DFT results

Formula & Symmetry & System & Theory & Remark & Result \\
\hline
diamond cubic Si & Fd-3m & Si–Bi complex (Si_i–Bi_Si), charge state 0, Cs symmetry & RPBE at r2SCAN's lattice & further local modes may be missing & smallest bond distance r(Si–Si) at the defect (single-k-point sampling, 64-site cell) 2.279 angstrom \\
pristine Si0.5Ge0.5(100) with buckled dimers in a p(2×2) arrangement & - & surface Si atom (bonded to Si and 2 Ge, and to I of the adsorbate; 0.6 Å below the adsorbate-free surface's top heavy atom) beside reacted SiH2I2 (split into H2ISi (on Ge and Si) and I (on Si)), areal coverage of 0.82 per square nanometer & r2SCAN+rVV10 & one random arrangement of the alloy; other products may be lower & bond length d(Si-Si) 2.34 angstrom; min. Si-Ge bond distance 2.41 angstrom; longest Si–Ge bond 2.50 angstrom; Si(surface)-I(adsorbate) bond distance 2.77 angstrom \\